LaCo2B2 (space group I4/mmm, #139), +3% uniaxial strain along [001], other dimensions held by DFT-PBEsol -> nearest-neighbor distance averaged over all atoms 2.192 angstrom, minimum first-shell coordination distance d_min of La 3.068 angstrom, longest La bond length in the first coordination shell 3.557 angstrom
TaWN (space group P3m1), on the lattice of TaWC by DFT-PBEsol -> nearest-neighbor distance averaged over all atoms 2.141 angstrom, average of the 6 shortest interatomic distances from the N site 2.148 angstrom
SnSi3 (space group P-4m2, #115), on the lattice of GeSi3 by DFT-PBEsol -> nearest-neighbor distance averaged over all atoms 2.336 angstrom, average of the 4 shortest interatomic distances from the Sn site 2.463 angstrom
fcc Ir (space group Fm-3m, #225), +1.8% shear strain between [001] and [110] by DFT-PBEsol -> nearest-neighbor distance averaged over all atoms 2.691 angstrom, minimum first-shell coordination distance d_min of Ir 2.691 angstrom, longest Ir bond length in the first coordination shell 2.726 angstrom
NbGe3 (space group I4/mmm), on the lattice of NbGa3 by DFT-PBEsol -> nearest-neighbor distance averaged over all atoms 2.668 angstrom, average of the 12 shortest interatomic distances from the Ge site 2.806 angstrom
ZrAgCuAl (space group P4mm), on the lattice of TiAgCuAl by DFT-PBEsol -> nearest-neighbor distance averaged over all atoms 2.592 angstrom, average of the 12 shortest interatomic distances from the Zr site 2.882 angstrom
CdSnSe2 (space group P-4m2), on the lattice of CdZnSe2 by DFT-r2SCAN -> nearest-neighbor distance averaged over all atoms 2.512 angstrom, average of the 4 shortest interatomic distances from the Sn site 2.650 angstrom
ScPt (space group Pm-3m, #221), on the lattice of ScCu by DFT-PBEsol -> nearest-neighbor distance averaged over all atoms 2.779 angstrom, average of the 8 shortest interatomic distances from the Pt site 2.779 angstrom
TlYS2 (space group R-3m, #166), on the lattice of KYS2 by DFT-PBEsol -> nearest-neighbor distance averaged over all atoms 2.836 angstrom, average of the 6 shortest interatomic distances from the Tl site 3.156 angstrom
L21 LuCu2In, on the lattice of ZrCu2In by DFT-PBEsol -> nearest-neighbor distance averaged over all atoms 2.748 angstrom, average of the 8 shortest interatomic distances from the Lu site 2.748 angstrom
LiYS2 (space group R-3m), on the lattice of LiYSe2 by DFT-PBEsol -> nearest-neighbor distance averaged over all atoms 2.790 angstrom, average of the 6 shortest interatomic distances from the S site 2.814 angstrom
RuCoSi2 (space group P4/mmm, #123), on the lattice of RuCoAl2 by DFT-PBEsol -> nearest-neighbor distance averaged over all atoms 2.496 angstrom, average of the 14 shortest interatomic distances from the Si site 2.686 angstrom
LaAgPb2 (space group P4/nmm), on the lattice of LaAgSb2 by DFT-PBEsol -> nearest-neighbor distance averaged over all atoms 3.019 angstrom, average Pb-site bond length (first coordination sphere) 3.157 angstrom
3R-CaSi2 (space group R-3m, #166), +2.4% uniaxial strain along [11-20], other dimensions held by DFT-PBEsol -> nearest-neighbor distance averaged over all atoms 2.634 angstrom, minimum first-shell coordination distance d_min of Ca 3.067 angstrom, longest Ca bond length in the first coordination shell 3.093 angstrom
MgCN2 (space group R-3m, #166), +2.4% biaxial strain in the (0001) plane, other dimensions held by DFT-r2SCAN -> nearest-neighbor distance averaged over all atoms 1.479 angstrom, minimum first-shell coordination distance d_min of N 1.229 angstrom, longest N bond length in the first coordination shell 1.229 angstrom
Zn2HgSeTe2 (space group I-4m2, #119), on the lattice of Cd2HgSeTe2 by DFT-PBEsol -> nearest-neighbor distance averaged over all atoms 2.717 angstrom, average of the 4 shortest interatomic distances from the Zn site 2.690 angstrom
beta-LiAl, +2% uniaxial strain along [110], other dimensions held by DFT-PBEsol -> nearest-neighbor distance averaged over all atoms 2.735 angstrom, minimum first-shell coordination distance d_min of Al 2.738 angstrom, longest Al bond length in the first coordination shell 2.772 angstrom
SrS (space group Fm-3m, #225), on the lattice of CaS by DFT-PBEsol -> nearest-neighbor distance averaged over all atoms 2.816 angstrom, average of the 6 shortest interatomic distances from the Sr site 2.816 angstrom
Zr2Ni (space group I4/mcm, #140), +2.4% uniaxial strain along [100], other dimensions held by DFT-PBEsol -> nearest-neighbor distance averaged over all atoms 2.681 angstrom, minimum first-shell coordination distance d_min of Ni 2.574 angstrom, longest Ni bond length in the first coordination shell 2.769 angstrom
GaAl3As4 (space group P-43m, #215), on the lattice of InAl3As4 by DFT-PBEsol -> nearest-neighbor distance averaged over all atoms 2.501 angstrom, average of the 4 shortest interatomic distances from the Ga site 2.509 angstrom
Ti (space group P6/mmm, #191), +2.25% shear strain between [11-20] and [0001] by DFT-PBEsol -> nearest-neighbor distance averaged over all atoms 2.671 angstrom, minimum first-shell coordination distance d_min of Ti 2.607 angstrom, longest Ti bond length in the first coordination shell 2.983 angstrom
ZrO2 (space group P4_2/nmc, #137), +3% uniaxial strain along [110], other dimensions held by DFT-PBEsol -> nearest-neighbor distance averaged over all atoms 2.088 angstrom, minimum first-shell coordination distance d_min of Zr 2.088 angstrom, longest Zr bond length in the first coordination shell 2.088 angstrom
hexagonal WC, +2.25% biaxial strain in the (10-10) plane, other dimensions held by DFT-PBEsol -> nearest-neighbor distance averaged over all atoms 2.216 angstrom, minimum first-shell coordination distance d_min of C 2.216 angstrom, longest C bond length in the first coordination shell 2.231 angstrom
InScN2 (space group P-4m2, #115), on the lattice of InGaN2 by DFT-PBEsol -> nearest-neighbor distance averaged over all atoms 2.035 angstrom, average of the 4 shortest interatomic distances from the Sc site 2.018 angstrom
c-BN, -3% biaxial strain in the (110) plane, other dimensions held by DFT-PBEsol -> nearest-neighbor distance averaged over all atoms 1.519 angstrom, minimum first-shell coordination distance d_min of B 1.519 angstrom, longest B bond length in the first coordination shell 1.543 angstrom
YC6 (space group Pm-3m, #221), on the lattice of YB6 by DFT-r2SCAN -> nearest-neighbor distance averaged over all atoms 1.543 angstrom, average of the 5 shortest interatomic distances from the C site 1.836 angstrom
CoAl (space group P2_13, #198), on the lattice of PtAl by DFT-PBEsol -> nearest-neighbor distance averaged over all atoms 2.488 angstrom, average of the 7 shortest interatomic distances from the Co site 2.612 angstrom
Cu2O (space group Pn-3m, #224), +1% biaxial strain in the (001) plane, other dimensions held by DFT-PBEsol -> nearest-neighbor distance averaged over all atoms 1.845 angstrom, minimum first-shell coordination distance d_min of O 1.845 angstrom, longest O bond length in the first coordination shell 1.845 angstrom
TiAlN2 (space group P4/nmm, #129), on the lattice of ScAlN2 by DFT-r2SCAN -> nearest-neighbor distance averaged over all atoms 2.057 angstrom, average of the 6 shortest interatomic distances from the Ti site 2.187 angstrom
rock-salt ScAs (space group Fm-3m, #225), +2% biaxial strain in the (001) plane, other dimensions held by DFT-PBEsol -> nearest-neighbor distance averaged over all atoms 2.705 angstrom, minimum first-shell coordination distance d_min of As 2.705 angstrom, longest As bond length in the first coordination shell 2.759 angstrom
Al2BP3 (space group P3m1), -2.4% biaxial strain in the (0001) plane, other dimensions held by DFT-PBEsol -> nearest-neighbor distance averaged over all atoms 2.139 angstrom, minimum first-shell coordination distance d_min of B 1.955 angstrom, longest B bond length in the first coordination shell 2.131 angstrom
MoCu (space group P4/mmm, #123), on the lattice of AuCu by DFT-r2SCAN -> nearest-neighbor distance averaged over all atoms 2.694 angstrom, average of the 12 shortest interatomic distances from the Mo site 2.747 angstrom